Computed values

r2SCAN gives Al2Au2SrBa2O5 (P1, triclinic) a cell volume per atom of 19.3 Å3/atom.

r2SCAN predicts that TbTeF (R3m) has a mass per unit volume of 6.93 g/cc.

r2SCAN+rVV10 gives Al2Ca3SrGe2O12 (R3m, rhombohedral) a Drude plasma frequency for E ∥ a of 2.39 eV, a plasma frequency for light polarized along b of 2.39 eV, an ωp (E ∥ c) of 2.29 eV and a maximum plasma frequency over all directions of 2.39 eV.

r2SCAN predicts that B2PS (P-3m1) has a formation enthalpy of -0.41 eV atom⁻¹.

r2SCAN+U predicts that PdNiLi2O4 (P2/m, monoclinic) has a calculated smallest valence-to-conduction band separation at the same k-point of 0.73 eV.

HSE06+D3 gives Sn3GaNa (Pnma, orthorhombic) a calculated band gap of 0.10 eV.

r2SCAN gives Rh2RuTi3SiP2 (Amm2, orthorhombic) (spin-orbit: if heavy) a r2SCAN logarithmically averaged phonon energy ħω_log, with the spin-orbit coupling correction if any of 18.7 meV, a r2SCAN London penetration depth λL in the clean limit, including any SOC correction of 126 nm, a clean-limit coherence length (r2SCAN, with any SOC correction) of 84 nm, a r2SCAN Fermi-surface spread of the superconducting gap Δk, including any spin-orbit correction of 37 % and a λ⟨ω²⟩ (r2SCAN, with any SOC correction) of 277 meV².

DD-r2SCANH with spin-orbit coupling gives Li2GeAs2 (Fdd2, orthorhombic) an excess of the smallest direct bandgap over the fundamental bandgap at the DD-r2SCANH level of 0.43 eV.

Meep, on r2SCAN with the gap of HSE06 predicts that CdMg3O4 (Pmn21, orthorhombic) has an extinction ratio of the wire grid at 248 nm of 4.8 dB and a 248 nm transmittance as a wire-grid polarizer of 77 %.

r2SCAN predicts that TlAuS (C2/m) has a K0 of 24 GPa.

HSE06 gives YCo3O6 (Pnma) a calculated band gap of 3.12 eV.

r2SCAN+rVV10 gives Y4TeSe3 (I4/mmm, tetragonal) a mass per unit volume of 5.96 g/cc, a formation energy ΔEcp relative to the most competing phases of 67 meV atom⁻¹, a cohesive energy of the solid of 5.36 eV atom⁻¹ and a density of states at the Fermi level of 0.49 per eV per atom.

r2SCAN gives the (110) surface of BaGa2O4 (Pna21) a surface energy of 0.85 J m-2.

r2SCAN gives HfZrRu2Te2 (P-4m2) a cell volume per atom of 20.6 Å3/atom.

r2SCAN predicts that K3GaI6 (Cmc21) has a cell volume per atom of 47.6 Å3/atom.

r2SCAN predicts that the (112) face of In2TlS4 (I-4, tetragonal) has a surface energy of 0.14 J m-2.

r2SCAN gives the (30-1) face of Ca2MgC3O9 (C2, monoclinic) a surface energy of 0.47 J m-2.

r2SCAN gives SbP (Fm-3m) a magnetization M of 0.00 μB per atom.

r2SCAN+rVV10 gives YCaPS (R3m, rhombohedral) a modulus of rigidity of 52 GPa and an E-modulus of 125 GPa.

r2SCAN+rVV10 gives Zr3Mg2N5 (I4/mmm, tetragonal) a magnetization M of 0.00 μB per atom.

linear response in r2SCAN predicts that Al2Pd (Fm-3m, cubic) (spin-orbit: if heavy) has an electron-phonon coupling strength from r²SCAN with any correction for spin-orbit interaction of 0.42.

r2SCAN+U predicts that TiAl2MgO6 (R3, rhombohedral) has a K0 of 217 GPa.

r2SCAN gives Sn7SiO4 (C2) a magnetization M of 0.00 μB per atom.

phonons at Γ and the response to a field (r2SCAN) predicts that SnGeSe2 (Cm) (temperature: 900, bands: hse06, carriers: holes, doping: 19) has a zero-frequency dielectric constant ε(0) given to AMSET of 53.5 and an effective phonon energy for polar optical scattering of 20 meV.

HSE06 predicts that Sb3BO6 (P21) (remark: without LO-TO splitting) has a highest phonon wavenumber at q = 0 (without LO–TO splitting) of 1484 1/cm.

r2SCAN+rVV10 predicts that rock-salt InSe has a magnetization M of 0.00 μB per atom.

SCAN predicts that CdHg3Sr2O6 (P63/mcm, hexagonal) has a formation enthalpy of -1.51 eV atom⁻¹.

Boltzmann equation in the hybrid HSE06 predicts that TaLiO2 (P63/mmc, hexagonal) (temperature: 300, grain: 20) has a mean phonon thermal conductivity at 300 K from Boltzmann transport with the HSE06 hybrid functional of 23.35 W m⁻¹ K⁻¹, a smallest eigenvalue of κ_lat (HSE06, phonon BTE, T = 300 K) of 5.94 W m⁻¹ K⁻¹, a ratio of κL along the most conductive direction to that along the least conductive at 300 K (Boltzmann transport, HSE06) of 5.39, an average phonon broadening relative to mode frequency at 300 K from the BTE with the HSE06 hybrid functional of 2.04 %, a relative coherence contribution to the lattice thermal conductivity at 300 K (BTE, HSE06) of 0.52 % and an average lattice thermal conductivity at 300 K for a grain size of 20 nm (HSE06) of 8.8 W m⁻¹ K⁻¹.

r2SCAN+rVV10 gives Hg2Ta3Se6 (P3m1) a mass per unit volume of 9.06 g/cc, a formation energy ΔEcp relative to the most competing phases of 22 meV atom⁻¹, a cohesive energy of the solid of 4.63 eV atom⁻¹ and a density of states at the Fermi level of 0.48 per eV per atom.

Boltzmann equation in PET-OMat, on a structure that the potential relaxed and DFT didn't predicts that NaFePtO4 (P2/m) (temperature: 300) has an isotropic average of the lattice thermal conductivity κl at 300 K from MLP-based BTE calculations of 10.73 W m⁻¹ K⁻¹, a lattice thermal conductivity along the most conductive direction at 300 K from the Boltzmann transport equation with a machine-learned potential of 20.82 W m⁻¹ K⁻¹, a lowest directional lattice thermal conductivity at 300 K from the Boltzmann transport equation with a machine-learning interatomic potential of 2.04 W m⁻¹ K⁻¹, a highest-to-lowest directional ratio of lattice thermal conductivity κl at 300 K obtained by solving the BTE with a machine learning potential (MLP) of 10.22, a direction-averaged LTC in the isotopically pure limit at 300 K (MLP-based phonon BTE) of 10.79 W m⁻¹ K⁻¹ and an average phonon linewidth-to-frequency ratio at 300 K from the Boltzmann transport equation with a machine-learned interatomic potential of 2.23 %.

a model fitted to full electron-phonon transport (PBEsol, on bands fitted to HSE06's, with spin-orbit coupling) gives chalcopyrite CuBTe2 (carriers: holes) a maximum p-type power factor (direction-averaged, from a model fitted to full matrix elements) of 55 μW/(cm K²).

r2SCAN gives Fe4CeSb12 (Im-3, cubic) a formation enthalpy of -0.12 eV atom⁻¹.